{"compound": "germanium–iodine neutral-atom pair in isolation", "system": "lowest state found, referenced to the free atoms", "method": "scalar-relativistic MP2", "remark": "not checked against measurements", "energy relative to the separated atoms at R = 0.8 Å [eV]": 500.0, "energy relative to the separated atoms at R = 0.9 Å [eV]": 305.5, "energy relative to the separated atoms at R = 1 Å [eV]": 191.2, "energy relative to the separated atoms at R = 1.1 Å [eV]": 123.2, "energy relative to the separated atoms at R = 1.2 Å [eV]": 81.21, "energy relative to the separated atoms at R = 1.3 Å [eV]": 54.02}
{"compound": "methylated amorphous SiO2 with 2.8 × 10¹⁴ Si-CH3/cm² and 1.4 × 10¹⁴ OH/cm² (SiOCH model)", "system": "reaction CHO2* + H2 → HCOOH + H* at a full inhibitor layer of HCOOH (bound by HCOOH + OH* → CHO2* + H2O; 1.4 per nm²), supercell area 1.45 nm², p_gas = 10 Pa", "method": "transition-state theory on r2SCAN+rVV10", "remark": "this method missed its lab check on layers' densities and losses; one patch of a glass that a learned potential made; the slab may have a lower form", "Arrhenius parameter Ea for the rate constant from the adsorbed state at 250 °C [eV]": 1.81, "log10 of the frequency factor for reaction of the adsorbed molecule in s⁻¹ at 250 °C": 9.1, "log10 k_fwd (k_fwd in s⁻¹, adsorbed reactant) at 250 °C": -8.4, "log10 of the rate constant of the reverse reaction in s⁻¹ at 250 °C": 2.4, "lg of the reactive collision probability at the surface at 250 °C": -20.6}
{"compound": "sapphire (Al2O3)", "system": "H at an interstitial site", "method": "r2SCAN", "shortest H–O bond length, q = +1 [Å]": 1.02}
{"compound": "4H-SiC", "system": "O substitutional on C complexed with the Si vacancy, 4H polytype, charge +1, spin 3/2, on the hexagonal site of C and the quasi-cubic site of Si, about Cs symmetry, nucleus: Si with 4 C at 1.83 to 1.89 Å, 1.83 Å from the atom with the most spin, mean of 2 alike", "method": "HSE06", "remark": "a state with opposed spins is lower; not HSE06's ground state; the isotropic part lacks core polarization", "²⁹Si principal hyperfine coupling constant (smallest in magnitude) [MHz]": 11.0, "²⁹Si principal hyperfine coupling constant (intermediate in magnitude) [MHz]": 11.1, "²⁹Si A-tensor eigenvalue of greatest magnitude [MHz]": 11.7}
{"compound": "zincblende InP", "space_group": "F-43m, #216", "system": "Pd at an interstitial site", "method": "r2SCAN+rVV10", "shortest Pd–P bond length, q = +1 [Å]": 2.40}
{"compound": "bare Co(0001) slab", "system": "O atom (bonded to C, and to 3 Co of the surface) of intact adsorbed MeCHO, surface coverage 1.19 nm⁻²", "method": "r2SCAN on r2SCAN+rVV10 geometries", "ground-state q_Bader(O) [e]": -1.13, "q_Bader(O) with the core hole (hole charge included) [e]": -0.75, "gain in QTAIM electron population of the adsorbate due to the core hole (exaggerates the charge transfer)": 0.77}
{"compound": "SiGe:Bi (F-43m, [Bi] = 1.5×10²¹ cm⁻³, 6.25% of the Ge sublattice)", "system": "atomically ordered alloy, regular array of charge-neutral dopants, local symmetry -43m, undoped lattice constants from r2SCAN", "method": "r2SCAN", "remark": "not checked against measurements", "mean NN distance dNN of Bi [Å]": 2.637, "deviation of the bismuth position from the ideal site [Å]": 0.00, "average bond length of the replaced host atom before doping [Å]": 2.402}
{"compound": "the reaction CCHCHCHCC* → CCHCHCHC* + C* on Ru(0001)", "method": "r2SCAN+rVV10//rev-vdW-DF2", "remark": "not checked against measurements", "ΔE of reaction with adsorbates at infinite separation [eV]": -0.85}
{"compound": "N_O in a-In2O3", "system": "O site, originally CN = 3 with r(O–In) = 2.04, 2.05, 2.10 Å", "method": "HSE06", "remark": "a learned potential made the glass; not checked against measurements, and a related check on crystals missed; a single hole may be bound too weakly; one site in one model; may include the glass's own relaxation", "(0/1+) level's depth below the conduction band minimum [eV]": -0.21, "(1-/0) level's depth below the conduction band minimum [eV]": 0.38, "(0/1+) level relative to the valence band maximum [eV]": 2.34, "(1-/0) level relative to the valence band maximum [eV]": 1.76}
{"compound": "gaseous SiHFClBr", "system": "name: bromochlorofluorosilane", "method": "ωB97M-V//ωB97X-D3(BJ)", "contribution of silicon 3p atomic orbitals to the molecular orbital holding the excess electron in the relaxed anion [%]": 32, "contribution of silicon 3s atomic orbitals to the molecular orbital holding the excess electron in the relaxed anion [%]": 23, "contribution of bromine 4p atomic orbitals to the molecular orbital holding the excess electron in the relaxed anion [%]": 20, "contribution of chlorine 3p atomic orbitals to the molecular orbital holding the excess electron in the relaxed anion [%]": 14, "fraction of the relaxed anion's excess-electron orbital outside the occupied free-atom shells [%]": 4, "r_rms of the extra electron's orbital in the relaxed anion [Å]": 2.1}
{"compound": "O2 adsorbed on TiN(111) with a full monolayer of O at the next N lattice sites and 1/3 ML H bonded to the O", "system": "coverage 1.08 per nm², reacted: O2H (with H from the surface, on Ti)", "method": "r2SCAN+rVV10", "remark": "not checked against measurements; an idealized termination; other products may be lower", "adsorption energy of the reacted state relative to the gas-phase molecule (negative if exothermic) [eV]": -2.66}
{"compound": "beta-Si3N4 (0001) surface, 6.0 NH2/nm² + 6.0 NH/nm²", "system": "reaction N-H* + N-Si(SiCl3)Cl2* → (N)2Si(SiCl3)Cl* + HCl (later ligand exchange; following N-H* + Si2Cl6 → N-Si(SiCl3)Cl2* + HCl; the grafted Si is bonded to one NH of the surface; SiCl3 = trichlorosilyl), A = 1.50 nm² per surface cell", "method": "ωB97M-V//r2SCAN+rVV10 with a CCSD(T) cluster correction", "remark": "r2SCAN+rVV10 missed its lab check on barriers; may be largely strain; other bonds change too; the saddle may be that of another motion", "Ea,rev (from adsorbed products) [eV]": 0.72, "ΔE‡_overall, largest rise from any state to a subsequent one, desorption step included [eV]": 1.75}
{"compound": "surface reaction AlClI3_ads → AlClI2_ads + I_ads on Al3Sc(111), Al/Sc termination", "method": "RPBE//rev-vdW-DF2", "remark": "this method puts whole depositions too far uphill", "ΔE of reaction with adsorbates at infinite separation [eV]": -0.68}
{"compound": "non-crystalline In–Ga–Zn oxide with [In]:[Ga]:[Zn] = 3:1:2", "system": "H atom (of a hydroxyl; nearest O at 0.977 and 1.91 Å; its O has In at 2.27 Å (which has 6 O), In at 2.30 Å (5 O), In at 2.32 Å (6 O)) at interstitial H (charge -1; as a hydroxyl; nearest metals In at 2.3 Å, In at 2.4 Å, In at 2.4 Å, In at 2.8 Å and In at 2.9 Å)", "method": "r2SCAN", "remark": "such values missed their lab check, which had only other elements; a learned potential made the glass; it may ionize in a larger cell; metals trap two of the electrons, and in HSE06 such forms are almost never as stable as charge +1", "C_Q (e²qQ/h) of ²H [MHz]": 0.257, "asymmetry ηQ of the quadrupole coupling tensor": 0.07}
{"compound": "beta-Ga2O3", "system": "gallium–oxygen divacancy, global-minimum configuration found for each charge state", "method": "r2SCAN", "remark": "not checked against measurements", "lowest diagonal component of the elastic dipole tensor in its principal axes, for charge state -1 and a Fermi level at the valence band edge (positive if it swells the crystal) [eV]": -12.6, "elastic dipole tensor, middle principal component, q = -1, EF at VBM, positive if the defect expands the lattice [eV]": 1.4, "maximum eigenvalue of the elastic dipole tensor Pij for q = -1 and EF = E_VBM (positive = expansive) [eV]": 5.2}
{"compound": "polar orthorhombic (Pca21) Hf0.5Zr0.5O2 with Si on 3.12% of the cation sites", "system": "stress-free, one quasi-random Zr16Hf15SiO64 cell, uniform polarization reversal through the tetragonal structure", "method": "PBEsol", "remark": "the same calculation in r2SCAN+rVV10 missed its lab check; real films switch at far lower fields", "forward intrinsic coercive field (maximum-slope estimate from the switching path) [MV/cm]": 10.0, "theoretical intrinsic coercivity from the steepest slope of the polarization-reversal path, backward [MV/cm]": 9.1}
{"compound": "Ge–O bond cleavage in Ge(OH)3-OGe(OH)3 (a cluster model of GeO2) by NH3 in aqueous solution", "system": "3 extra explicit H2O, [etchant] = 1 M, associative pathway", "method": "B3LYP-D4/C-PCM", "remark": "this method missed its lab check", "Gibbs free energy at 25 °C of the upper point relative to the lower point (points taken from the ωB97M-V barrier) [kJ/mol]": 52.0}
{"compound": "Hf in place of Al at the 180° domain wall on (11-20) in wurtzite AlN", "system": "the armchair inversion boundary, charge +1, one defect per 107 Å² of wall, wall moving held flat", "method": "HSE06 on r2SCAN+rVV10 geometries", "remark": "not checked against measurements", "domain-wall motion barrier without the defect, for the same wall area [eV]": 2.017}
{"compound": "the reaction CH3N(CH)CH3* → CH3N(C)CH3* + H* on Al/Co-terminated CoAl(110)", "method": "harmonic transition-state theory on r2SCAN+rVV10//rev-vdW-DF2", "remark": "the same calculation in rev-vdW-DF2 missed its lab check on barriers; the saddle is mainly another motion than the bond's breaking; the slab's lower magnetic state isn't used", "log10 k_fwd (s⁻¹) at 200 °C": 12.7, "log10 k_fwd (s⁻¹) at 300 °C": 12.8, "log10 k_fwd (s⁻¹) at 400 °C": 12.8, "base-10 logarithm of the per-site reverse rate constant in s⁻¹ at 300 °C and unit coverages": -1.6}
{"compound": "amorphous AlN", "system": "reaction Al-N + H2 → Al-H + H-N of one molecule with one Al-N bond, at one 2.04 Å bond picked for a low transition state, with the attacked Al bonded to 4 N, and the leaving N to 4 Al at angles of 87°, 114° and 116° to the bond, with the molecule beside it, before it reacts", "method": "r2SCAN+rVV10", "remark": "a learned potential made the glass", "distance between the attacked Al and the leaving N [Å]": 2.07, "internuclear distance r between the target aluminum and the molecule's hydrogen atom that attacks it [Å]": 2.45, "H–H separation between the attacking and transferring atoms of the molecule [Å]": 0.75, "separation between the departing nitrogen and the hydrogen being transferred [Å]": 2.21}
{"compound": "C replacing Si at the coincidence heterointerface of CoSi(001) in the B20 structure and the N-terminated (111) face of TiN", "system": "one solute per 1.15 nm² of interface, lattice-matched at 6:15 surface cells with a 0° twist, mismatch strain of 1.5% and -2.4% taken up by TiN", "method": "r2SCAN", "remark": "not checked against measurements; an idealized interface, with no sites tried inside the TiN; may not be fully relaxed; the host has moments that may be an artifact; the interface was relaxed in a higher electronic state", "impurity segregation energy to the cleaved TiN face from substitutional solution in bulk CoSi (negative favours segregation) [eV]": -0.41}
{"compound": "decomposition of adsorbed Ti(CH3CH(CH2)CH3)(CH3)Cl2 to adsorbed Ti(CH3C(CH2)CH3)(CH3)Cl2 and an adsorbed hydrogen atom on the aluminum-terminated (110) surface of Al3Ti", "method": "harmonic transition-state theory on rev-vdW-DF2", "remark": "this method missed its lab check on barriers; further bonds break past the saddle", "log10 k_fwd (s⁻¹) at 200 °C": 4.3, "log10 k_fwd (s⁻¹) at 300 °C": 5.8, "log10 k_fwd (s⁻¹) at 400 °C": 6.9, "base-10 logarithm of the per-site reverse rate constant in s⁻¹ at 300 °C and unit coverages": 8.9}
{"compound": "reaction RuCp2* → Ru(Cp)* + (Cp)* on Ru/Si-terminated CsCl-type RuSi(110)", "method": "RPBE//rev-vdW-DF2", "remark": "the saddle is mainly another motion than the bond's breaking", "TS energy vs. gas-phase reactant [eV]": 3.06}
{"compound": "Al(CH2CHCH2)Cl on the Al/Ir-terminated (110) surface of IrAl", "method": "RPBE//rev-vdW-DF2", "remark": "the same calculation in rev-vdW-DF2 missed its lab check", "formation energy w.r.t. Al(s) + CH4(g) + HCl(g) + H2(g) [eV]": 0.87}
{"compound": "the reaction SiFCH3* → SiCH3* + F* on Si-terminated TaSi2(10-12)", "method": "r2SCAN+rVV10//rev-vdW-DF2", "remark": "not checked against measurements", "ΔE of reaction with adsorbates at infinite separation [eV]": -0.30}
{"compound": "the gas-phase dissociative ionization e⁻ + B(SiMe3)Cl2 → BCl2 + SiMe3⁺ + 2 e⁻", "method": "PBE0-D3(BJ)//ωB97X-D3(BJ)", "remark": "not checked against measurements", "thermochemical reaction threshold ΔE(0 K) [eV]": 9.93}
{"compound": "HfO2(-111) (monoclinic, fluorinated surface, 18.3 F/nm²)", "system": "ligand transfer F* + SiCl2(CH3)2 → Cl* + SiFCl(CH3)2, which hands Cl to a top Hf atom (originally bonded to 5 F and 3 O), surface area of 1.31 nm² per cell", "method": "ωB97M-V//r2SCAN+rVV10", "remark": "r2SCAN+rVV10 missed its lab check on barriers; a lower path may exist; the starting site has a lower form; the surface is metastable, as it has a lower form", "E(TS) − E(adsorbed state) [eV]": 1.33, "ETS − E_separated reactants [eV]": 0.73, "ETS − E_intermediate for the reverse step [eV]": 0.63}
{"compound": "zinc-blende ZnSe", "space_group": "F-43m", "system": "Ru on Zn's site", "method": "r2SCAN with HSE06 band edges", "remark": "less sure for a partly filled d or f shell; the host's gap may be too narrow", "(1+/2+) level relative to the valence band maximum [eV]": 0.49, "(1+/2+) level's depth below the conduction band minimum [eV]": 1.93, "(0/1+) level relative to the valence band maximum [eV]": 1.12, "(0/1+) level's depth below the conduction band minimum [eV]": 1.30, "(1-/0) level relative to the valence band maximum [eV]": 1.74, "(1-/0) level's depth below the conduction band minimum [eV]": 0.68}
{"compound": "surface reaction CH3C(CH2)(CH3)NH2_ads → CH3C(CH)(CH3)NH2_ads + H_ads on single-crystal Rh(111)", "method": "RPBE//rev-vdW-DF2", "reaction barrier measured from the adsorbed reactant [eV]": 0.47}
{"compound": "reaction AlH3(N(CH3)3)* → AlH3* + N(CH3)3* on Mo(110) precovered with 10.7 F per nm²", "system": "in-plane cell area 1.12 nm²", "method": "optB88-vdW//rev-vdW-DF2", "remark": "the same calculation in rev-vdW-DF2 missed its lab check on clean surfaces' barriers; the layer has a lower arrangement that the search missed; the barrier may be too high, as the path starts above the reactants' lowest state; the layer rearranges into a higher form than its reference, and a lower one may exist; only an estimate, as no saddle converged", "TS energy vs. gas-phase reactant [eV]": -1.39}
{"compound": "gaseous AuBr3", "system": "name: gold tribromide", "method": "ωB97M-V//ωB97X-D3(BJ)", "singlet–triplet splitting ΔEST (triplet minus singlet, no ZPE) [eV]": 0.49}
{"compound": "C-for-Se substitution in suspended single-layer penta-PdSe2", "method": "HSE06", "remark": "a charge is only barely stable", "favoured charge state q for EF in the middle of the gap [e]": 0.00, "highest stable charge state [e]": 0.00, "most negative stable charge state [e]": -1}